When La5YAg6 (Cmmm, #65) is calculated with r²SCAN, the bulk modulus B_0 is 57 GPa.